a shorted capacitor of wurtzite Al0.67Sc0.33N (0001) between Al(111) electrodes, 8 cation planes thick, ordered alloy with zigzag chains of the rarer cation, fcc Al strained to fit the film, abrupt single-domain model, with 1/3 F added for each outermost cation at its top interface, polarized toward the top interface | RPBE on r2SCAN+rVV10 geometries (remark: not checked against measurements; an electrode reconstructed; an electrode reconstructed in the reference capacitor) | shift in the top-electrode electron injection barrier, referenced to the stoichiometric interface: -0.41 eV
ferroelectric Pca2_1 Hf₀.₅Zr₀.₅O₂(111) film sandwiched between Ru(0001) electrodes under short-circuit conditions, 6 cation planes thick, ordered alloy, hcp Ru strained to fit the film, abrupt single-domain model, polarization counted from cubic fluorite, with W in place of all the outermost cations and 1 O added for each outermost cation at its top interface, polarized toward the top interface | TASK on r2SCAN+rVV10 geometries (remark: not checked against measurements; the film became distorted at an interface) | shift in the top-electrode electron injection barrier, referenced to the stoichiometric interface: -0.67 eV
P4mm BaTiO₃(001) slab between two RuO₂-terminated SrRuO₃(001) electrodes held at the same potential, 17 cation planes thick, ending in BaO, cubic perovskite SrRuO3 strained to fit the film, abrupt single-domain model, with Pb in place of all the outermost cations at its top interface, polarized away from the top interface | PBEsol on r2SCAN+rVV10 geometries (remark: not checked against measurements; a band edge is near the Fermi level in r2SCAN+rVV10, so carriers may spill into the film; sensitive to spin in the reference capacitor) | shift in the top-electrode electron injection barrier, referenced to the stoichiometric interface: -0.12 eV
ferroelectric Pca2_1 Hf₀.₅Zr₀.₅O₂(001) film sandwiched between Mo(110) electrodes under short-circuit conditions, abrupt-interface single-domain slab with 8 cation planes, ordered cation arrangement, film lattice imposed in plane on bcc Mo, zero of polarization at cubic fluorite, 1/2 N inserted at the top interface per topmost cation, P toward the bottom electrode | TASK on r2SCAN+rVV10 geometries (remark: not checked against measurements) | shift in the top-electrode electron injection barrier, referenced to the stoichiometric interface: -0.11 eV